Crystal & Case & Theory & Remark & Result \\
\hline
amorphous SiO2 with 4.1 OH per 100 Å² of surface & tris(acetylacetonato)ruthenium adsorbed on a full inhibitor layer of acetic acid (bound by AcOH + OH* → C2H3O2* + H2O; 3.4 per nm²), 1.45 nm² supercell & transition-state theory on optB88-vdW//r2SCAN+rVV10 & not checked against measurements; crowded by its periodic images; one patch of a glass that a learned potential made; the slab has a lower form; with estimated vibrations & Arrhenius activation energy Ea,des for desorption of the intact molecule, T = 250 °C 1.60 eV; log10 k_des (k_des in s⁻¹) for desorption of the intact molecule at 150 °C 0.3; log10 k_des (k_des in s⁻¹) for desorption of the intact molecule at 250 °C 3.9; log10 k_des (k_des in s⁻¹) for desorption of the intact molecule at 350 °C 6.4 \\
amorphous InGaZnO4 (cooled at 3 K/ps) & Ga atom (bonded to 5 O; 2.41 Å from the defect) at interstitial H (charge +1; as a hydroxyl; nearest metals Zn at 2.3 Å, Ga at 2.4 Å, Zn at 2.4 Å, In at 2.6 Å and Zn at 2.7 Å) & r²SCAN & such values missed their lab check; a learned potential made the glass & nuclear quadrupole coupling constant C_Q of ⁷¹Ga 12.1 MHz; electric-field-gradient (EFG) asymmetry η 0.51 \\